Simulation summary

We ran HSE06 hybrid DFT on the P_C–H complex near the interface between SiO2 and the polar faces of 4H-SiC (3.8 Å into the 4H-SiC from interface 1, the Si face, (0001), of 4H-SiC against SiO2) (remark: one site in one model; the passivant doesn't stay bonded at the defect; not checked against measurements) and found that its binding energy with respect to atomic H (positive = exothermic binding), q = 0 → 0 is 1.86 eV, its binding energy relative to an isolated H atom (positive if bound) with the Fermi level at the 4H-SiC valence band maximum is 1.41 eV, its H binding energy E_b (free-atom reference, positive if bound, E_F at 4H-SiC midgap) is 0.28 eV and its binding energy with respect to free atomic hydrogen for a Fermi level at the 4H-SiC conduction-band edge (positive means favourable) is 1.85 eV. We ran HSE06 hybrid DFT on C on O's site with added H near the interface of amorphous Al2O3 on β-Ga2O3(-201) (0.8 Å into the β-Ga2O3 from interface 1) (remark: one site in one model; includes a wider rearrangement of the stack; the passivant doesn't stay bonded at the defect; an unsure charge correction; not checked against measurements) and found that its binding energy with respect to atomic H (positive = exothermic binding), q = +5 → +5 is 3.51 eV. When Cu occupying a lattice site of Si with additional H near the interface between a film of SiO2 and its Si(001) substrate (3.6 Å into the Si from interface 1) is calculated with HISS (remark: one site in one model; not checked against measurements), the binding energy with respect to atomic H (positive = exothermic binding), q = 0 → 0 is 2.98 eV, the binding energy with respect to atomic H (positive = exothermic binding), q = -1 → -1 is 2.70 eV, the binding energy with respect to atomic H (positive = exothermic binding), q = -2 → -2 is 2.66 eV, the binding energy referenced to a single H atom in vacuum (p-type limit with E_F at the Si VBM, positive for exothermic binding) is 2.96 eV, the hydrogen binding energy referenced to the free atom for a Fermi level in the middle of the silicon band gap (positive when bound) is 2.78 eV and the binding energy relative to an isolated H atom with the Fermi level at the Si conduction band minimum (positive = bound) is 2.66 eV. When Si on N's site with added H near the interface of Si3N4 on the polar faces of GaN (3.9 Å into the GaN from interface 1, the Ga face, (0001), of GaN against Si3N4) is calculated with HSE06 hybrid DFT (remark: one site in one model; includes a wider rearrangement of the stack; its depth differs with its charge; not checked against measurements), the hydrogen binding energy referenced to the isolated atom in the n-type limit (Fermi energy at the CBM of GaN, positive if favorable) is 1.10 eV. We ran HISS on O on N's site with added H near the interface of Al2O3 on GaN(0001) (4.1 Å into the GaN from interface 1, the Ga face, (0001), of GaN against Al2O3) (remark: one site in one model; the passivant doesn't stay bonded at the defect; its depth differs with its charge; not checked against measurements) and found that its energy gain upon attaching an isolated hydrogen atom with the electron chemical potential at the VBM of GaN is 3.91 eV and its binding energy relative to an isolated H atom with the Fermi level at midgap of GaN (positive = bound) is 1.89 eV. When a dangling bond on twofold Hf-coordinated O with H added near the interface between amorphous HfO2 and a MoS2 monolayer (1.2 Å into the amorphous HfO2 from interface 2) is calculated with HSE06+D3(BJ) (remark: one site in one model; the defect moves or rebonds away from this site; a lower structure may be missing; not checked against measurements), the E_b (>0 bound, free H atom reference) with E_F at the VBM of ML MoS2 is 4.18 eV. We ran HSE06 hybrid DFT on C on O's site with added H near the interface of amorphous SiO2 on β-Ga2O3(-201) (3.2 Å into the β-Ga2O3 from interface 1) (remark: one site in one model; the passivant doesn't stay bonded at the defect; its depth differs with its charge; not checked against measurements) and found that its binding energy with respect to atomic H (positive = exothermic binding), q = -1 → -1 is 3.98 eV and its binding energy (positive if bound) relative to a free H atom (Fermi level at the CBM of β-Ga2O3) is 1.98 eV. We ran HISS on N replacing O, plus added H, near the interface of an amorphous Al2O3 layer on amorphous InGa3Zn2O8 (6.3 Å into the amorphous InGa3Zn2O8 from interface 1) (remark: one site in one model; includes a wider rearrangement of the stack; an unsure charge correction; not checked against measurements) and found that its binding energy with respect to atomic H (positive = exothermic binding), q = +3 → +3 is 1.76 eV. When V_O with added H near the a-Al2O3/a-SiO2 interface (2.6 Å into the amorphous Al2O3 from interface 1) is calculated with HISS (remark: one site in one model; includes a wider rearrangement of the stack; not checked against measurements), the binding energy with respect to atomic H (positive = exothermic binding), q = 0 → 0 is 2.56 eV. We ran HSE06 hybrid DFT on C on O's site with added H near the interface of amorphous Al2O3 on amorphous InGaZn4O7 (6.6 Å into the amorphous InGaZn4O7 from interface 1) (remark: one site in one model; includes a wider rearrangement of the stack; an unsure charge correction; not checked against measurements) and found that its binding energy with respect to atomic H (positive = exothermic binding), q = +4 → +4 is 1.76 eV. When a •N≡Si2Ga dangling bond with an added H, near the interface of Si3N4 on polar-face Al0.25Ga0.75N (1.3 Å into the amorphous Si3N4 from interface 1, the metal face, (0001), of Al0.25Ga0.75N against Si3N4) is calculated with HSE06 hybrid DFT (remark: one site in one model; a lower structure may be missing; a form with H as a separate proton is probably lower; not checked against measurements), the energy gain upon attaching an isolated hydrogen atom with the electron chemical potential at the VBM of Al0.25Ga0.75N is 3.27 eV. When N on O's site with added H near the interface of amorphous SiO2 on amorphous InGaZnO4 (1.3 Å into the amorphous InGaZnO4 from interface 1) is calculated with HSE06 hybrid DFT (remark: one site in one model; the passivant doesn't stay bonded at the defect; its depth differs with its charge; not checked against measurements), the binding energy with respect to atomic H (positive = exothermic binding), q = +1 → +1 is 4.91 eV. When an As vacancy with added H near the interface of Al2O3 on Ga-terminated GaAs(001) (1.7 Å into the GaAs from interface 1, the upper cation-terminated (001) face of GaAs against Al2O3) is calculated with HSE06 hybrid DFT (remark: one site in one model; includes a wider rearrangement of the stack; the passivant doesn't stay bonded at the defect; its depth differs with its charge; not checked against measurements), the hydrogen binding energy referenced to the isolated atom in the n-type limit (Fermi energy at the CBM of GaAs, positive if favorable) is 2.76 eV. When N replacing O, plus added H, near the interface of an amorphous Al2O3 layer on amorphous In3GaZn2O8 (0.1 Å into the amorphous In3GaZn2O8 from interface 1) is calculated with HISS (remark: one site in one model; not checked against measurements), the binding energy with respect to atomic H (positive = exothermic binding), q = +1 → +1 is 3.54 eV, the binding energy with respect to atomic H (positive = exothermic binding), q = 0 → 0 is 4.59 eV and the H binding energy with E_F at the conduction band edge of a-In3GaZn2O8 (free-atom reference, positive = bound) is 3.72 eV. When an O dangling bond (backed by two Al) with added H near the interface of amorphous Al2O3 on monolayer WSe2 (1.3 Å into the amorphous Al2O3 from interface 1) is calculated with r2SCAN+rVV10 (remark: one site in one model; a lower structure may be missing; not checked against measurements), the E_b (>0 bound, free H atom reference) with E_F at the VBM of ML WSe2 is 3.86 eV, the E_bind (free H atom reference, >0 = bound), E_F at midgap of single-layer WSe2 is 3.16 eV and the binding energy (positive if bound) relative to a free H atom, Fermi level at the CBM of monolayer WSe2 is 2.45 eV. When V_O with added H near the a-HfO2/a-Al2O3 interface (0.9 Å into the amorphous Al2O3 from interface 1) is calculated with HISS (remark: one site in one model; not checked against measurements), the binding energy with respect to atomic H (positive = exothermic binding), q = +1 → +1 is 3.99 eV and the binding energy with respect to atomic H (positive = exothermic binding), q = 0 → 0 is 2.40 eV. When a Si vacancy with added H near the interface of Si3N4 on Si(001) (3.8 Å into the Si from interface 1) is calculated with HISS (remark: one site in one model; the passivant doesn't stay bonded at the defect; includes a wider rearrangement of the stack; not checked against measurements), the binding energy with respect to atomic H (positive = exothermic binding), q = +1 → +1 is 3.18 eV. When As on Ga's site with added H near the interface of Al2O3 on cation-terminated In0.5Ga0.5As(001) (0.6 Å into the In0.5Ga0.5As from interface 1, the upper cation-terminated (001) face of In0.5Ga0.5As against Al2O3) is calculated with r2SCAN meta-GGA (remark: one site in one model; not checked against measurements), the binding energy with respect to atomic H (positive = exothermic binding), q = -1 → -1 is 2.63 eV. When P occupying a lattice site of Si with additional H near the interface between a film of HfO2 and its Si(001) substrate (0.4 Å into the Si from interface 1, the upper (001) face of Si against HfO2) is calculated with HISS (remark: one site in one model; the passivant doesn't stay bonded at the defect; includes a wider rearrangement of the stack; not checked against measurements), the binding energy with respect to atomic H (positive = exothermic binding), q = -1 → -1 is 0.77 eV. We ran HISS on the V_Ga-H complex near the interface of SiO2 on polar GaN faces (3.3 Å into the GaN from interface 1, the Ga face, (0001), of GaN against SiO2) (remark: one site in one model; the defect moves or rebonds away from this site; an unsure charge correction; not checked against measurements) and found that its binding energy with respect to atomic H (positive = exothermic binding), q = +4 → +4 is 4.40 eV and its energy gain upon attaching an isolated hydrogen atom with the electron chemical potential at the VBM of GaN is 4.40 eV. When Mg on Ga's site with added H near the interface of amorphous HfO2 on amorphous InGaZnO4 (3.1 Å into the amorphous InGaZnO4 from interface 1) is calculated with HISS (remark: one site in one model; not checked against measurements), the binding energy with respect to atomic H (positive = exothermic binding), q = +1 → +1 is 3.34 eV and the binding energy with respect to atomic H (positive = exothermic binding), q = 0 → 0 is 5.15 eV. When the H-decorated V_O near the interface between amorphous HfO2 and monolayer WS2 (1.1 Å into the amorphous HfO2 from interface 1) is calculated with HISS (remark: one site in one model; not checked against measurements), the binding energy with respect to atomic H (positive = exothermic binding), q = +1 → +1 is 3.80 eV. We ran HISS on N replacing O, plus added H, near the interface of an amorphous HfO2 layer on amorphous In3GaZn2O8 (6.4 Å into the amorphous In3GaZn2O8 from interface 1) (remark: one site in one model; includes a wider rearrangement of the stack; its depth differs with its charge; the passivant doesn't stay bonded at the defect; not checked against measurements) and found that its binding energy with respect to atomic H (positive = exothermic binding), q = +5 → +5 is 3.55 eV, its binding energy with respect to atomic H (positive = exothermic binding), q = +4 → +4 is 4.13 eV, its binding energy of H relative to a free H atom (positive if bound), Fermi level at the VBM of amorphous In3GaZn2O8 is 4.95 eV and its binding energy of H relative to a free H atom (positive if bound), Fermi level at midgap of amorphous In3GaZn2O8 is 4.13 eV. We ran HISS on P occupying a lattice site of Si with additional H near the interface between a film of Si4O5N2 and its Si(001) substrate (7.7 Å into the Si from interface 1) (remark: one site in one model; its depth differs with its charge; not checked against measurements) and found that its binding energy with respect to atomic H (positive = exothermic binding), q = +1 → +1 is 0.64 eV and its binding energy referenced to a single H atom in vacuum (p-type limit with E_F at the Si VBM, positive for exothermic binding) is 1.28 eV.